DFT results

Compound  System  Method  Remark  Result
In-Ga-Zn oxide (amorphous, 2:1:1 metal atomic ratio)  Zn atom (neighbours O at 1.90, 1.95 and 2.02 Å; H at 1.68 Å; nearest metal Zn at 2.63 Å; 1.68 Å from the defect) at interstitial H (charge -1; as H on metal; nearest metals Zn at 1.7 Å, Zn at 1.7 Å, In at 2.5 Å, Ga at 3.0 Å and Zn at 3.2 Å)  r2SCAN ΔSCF  not checked against measurements; a learned potential made the glass; usually not the lowest form at this charge; without the cell's charged background, about 0.2 eV higher per unit of positive charge  Zn 2p XPS binding energy shift vs. the mean over Zn atoms in the defect-free film -0.52 eV
hydroxylated α-cristobalite SiO2(101) (single silanols, 4.9 OH/nm²)  Hf atom (in C13H17HfO4; bonded to O and 6 C, and to 2 O of the surface) of the adsorbed product of the step O-Hf(MeCp)2(OMe)* + O3 → O-Hf(MeCp)(OMe)(MeCpO3)* (earlier: Hf(MeCp)2Me(OMe) binds at O-H and loses Me as CH4), adsorption density 0.61 nm⁻²  r2SCAN on r2SCAN+rVV10 geometries  the product may have lower forms  Bader atomic charge q(Hf) in the electronic ground state 2.36 e; net Bader charge of the core-ionized hafnium atom, core-hole charge included 2.33 e; Bader electron gain ΔN of the adsorbate in response to core ionization (overestimates the transferred charge) 0.22
the aqueous cleavage of the Si-C bond of SiF3-CH3 (a cluster model of a low-k organosilicate) by HF  6 further explicit waters, etchant at 1 mol/L, associative path  r2SCAN-D4/SMD//B3LYP-D4  this method missed its lab check  Gibbs free energy of the reactant complex relative to the separated reactants at 25 °C 27.1 kJ mol⁻¹; G_rel of the Si–F bond-forming, H-transfer transition state TS1 (25 °C, zero at separated reactants) 38.2 kJ mol⁻¹; free-energy difference at 25 °C (first intermediate, an adduct, minus separated reactants) 9.1 kJ mol⁻¹; relative free energy of TS2 at 25 °C (Si-O bond formation, separated reactants taken as zero) 55.8 kJ mol⁻¹; relative free energy at 25 °C of the adduct formed as the second intermediate, with the sum of the isolated reactants set to zero 38.3 kJ mol⁻¹; Gibbs energy of the third transition state relative to the separated reactants (Si-C breaks and H transfer, 25 °C) 128.7 kJ/mol
bare molybdenum(110)  2,2,6,6-tetramethyl-3,5-heptanedione (enol) adsorbed, slab cell with a surface area of 1.54 nm²  r2SCAN+rVV10  -  molecular adsorption energy (negative if bound) -3.16 eV
the gas-phase reaction Rh(iPr-amd)(chd) → Rh(iPr-amd) + chd  chd: 1,3-cyclohexadiene, iPr-amd: N,N'-diisopropylacetamidinato  a collision-limit estimate on ωB97M(2)//PBE0-D3(BJ)  not checked against measurements; a ground state's spin is unsure  log₁₀ of the upper-bound high-pressure-limit rate coefficient in s⁻¹ at 200 °C -18.0; log₁₀ of the upper-bound high-pressure-limit rate coefficient in s⁻¹ at 300 °C -11.3; log₁₀ of the upper-bound high-pressure-limit rate coefficient in s⁻¹ at 400 °C -6.6
N diffusion into the Ru(0001) surface  nitrogen at 1.7 atoms per nm², moving from its lowest energy minimum at depths up to 2.15 Å to its lowest at depths of 2.15 to 4.3 Å  rev-vdW-DF2 + harmonic transition-state theory  -  log₁₀[k(200 °C)/s⁻¹] -13.2; log₁₀[k(300 °C)/s⁻¹] -8.7; log₁₀[k(400 °C)/s⁻¹] -5.4
gaseous bis(benzene)molybdenum (Mo(C6H6)2)  Mo atom (bonded to 12 C), isolated molecule  r2SCAN ΔSCF on r2SCAN+rVV10 geometries  its lab check passed, but lacked some of these elements; its calibration, in a metal, may not carry over; less sure for a transition metal in a compound  Mo 3d5/2 photoelectron peak position on a vacuum-referenced binding-energy scale calibrated with one experimental line 232.42 eV
gaseous MoCl5⁻  triplet, anion of: molybdenum pentachloride  ωB97X-D3(BJ)  -  net Hirshfeld charge on the Mo atom 0.51 e; lowest Hirshfeld partial charge on any Cl atom -0.39 e; maximum Hirshfeld partial charge among the Cl atoms -0.24 e; Hirshfeld Nα − Nβ for the Mo atom 1.63; minimum Hirshfeld spin population on any Cl atom 0.05; highest chlorine atomic spin population (Hirshfeld) 0.11